At the transition-state theory on rev-vdW-DF2//r2SCAN+rVV10 level, H2O adsorbed on a full inhibitor layer of aniline (bound by aniline → C6H6N* + ½ H2; 2.0 per nm²) on bare W(110) (1.48 nm² cell, gas at 10 Pa) (remark: r2SCAN+rVV10 missed its lab check on layers' densities and losses; includes a rearrangement of the surface) shows a log10 θ_eq of the intact molecule at 250 °C, neglecting reactions of -5.3. According to transition-state theory on rev-vdW-DF2//r2SCAN+rVV10, tricarbonyl(1,3-cyclohexadiene)ruthenium adsorbed on a full inhibitor layer of acetic acid (bound by AcOH + OH* → C2H3O2* + H2O; 3.4 per nm²), less one molecule per cell, on amorphous SiO2 with 4.1×10¹⁴ OH/cm² (10 Pa gas pressure, 1.45 nm² cell) (remark: not checked against measurements; one patch of a glass that a learned potential made; the slab has a lower form; with estimated vibrations) has a log10 θ_eq of the intact molecule at 250 °C, neglecting reactions of -9.5. At the transition-state theory on r2SCAN+rVV10 level, bis(ethylbenzene)molybdenum adsorbed on a full inhibitor layer of pyridine (bound by pyridine → C5H4N* + ½ H2; 4.6 per nm²) on clean Mo(110) (10 Pa gas pressure, 1.54 nm² cell) (remark: not checked against measurements; a structure isn't fully relaxed; with estimated vibrations) shows a log10 θ_eq of the intact molecule at 250 °C, neglecting reactions of -7.7. According to transition-state theory on rev-vdW-DF2//r2SCAN+rVV10, (cyclopentadienyl)tris(dimethylamido)hafnium adsorbed on a full inhibitor layer of iodoethane (bound by EtI → C2H4* + I* + ½ H2; 2.5 per nm²) on bare Ru(0001) (1.57 nm² cell, gas at 10 Pa) (remark: not checked against measurements; with estimated vibrations) has a log10 θ_eq of the intact molecule at 250 °C, neglecting reactions of -8.9. According to transition-state theory on HSE06-D3(BJ)//r2SCAN+rVV10, H2 adsorbed on amorphous Si3N4 with 4.3 NH2 and 4.3 NH per nm², carrying the product of Ru(dmbd)(CO)3 → Ru(dmbd)(CO)2* + CO (10 Pa gas pressure, 1.16 nm² cell) (remark: not checked against measurements; one patch of a glass that a learned potential made; the slab has a lower form) has a log10 θ_eq of the intact molecule at 250 °C, neglecting reactions of -7.9. According to transition-state theory on rev-vdW-DF2//r2SCAN+rVV10, tricarbonyl(trimethylenemethane)ruthenium adsorbed on a full inhibitor layer of hexafluoroacetylacetone (enol) (bound by Hhfac → C5HO2F6* + ½ H2; 2.7 per nm²) on clean Cu(111) (10 Pa gas pressure, 1.48 nm² cell) (remark: not checked against measurements; with estimated vibrations) has a log10 θ_eq of the intact molecule at 250 °C, neglecting reactions of -11.5. According to transition-state theory on optB88-vdW//r2SCAN+rVV10, bis(ethylcyclopentadienyl)ruthenium adsorbed on a full inhibitor layer of acetic acid (bound by AcOH + OH* → C2H3O2* + H2O; 5.4 per nm²) on amorphous Al2O3 with 7.2×10¹⁴ OH/cm² (10 Pa gas pressure, 1.11 nm² cell) (remark: not checked against measurements; crowded by its periodic images; one patch of a glass that a learned potential made; the reference layer relaxed to a lower form; the slab has a lower form; with estimated vibrations) has a log10 θ_eq of the intact molecule at 250 °C, neglecting reactions of -5.1. According to transition-state theory on r2SCAN+rVV10, MoOCl4 adsorbed on a full inhibitor layer of bis(dimethylamino)dimethylsilane (bound by SiMe2(NMe2)2 → SiC4H12N* + C2H6N*; 1.1 per nm²), less one molecule per cell, on clean TiN(100) surface (10 Pa gas pressure, 1.78 nm² cell) (remark: not checked against measurements; its electronic state is in doubt; with estimated vibrations) has a log10 θ_eq of the intact molecule at 400 °C, neglecting reactions of 0.0. At the transition-state theory on HSE06-D3(BJ)//r2SCAN+rVV10 level, PH3 adsorbed on amorphous HfO2 with 6.7×10¹⁴ OH/cm² (10 Pa gas pressure, 1.19 nm² cell) (remark: not checked against measurements; one patch of a glass that a learned potential made) shows a log10 θ_eq of the intact molecule at 250 °C, neglecting reactions of -4.7.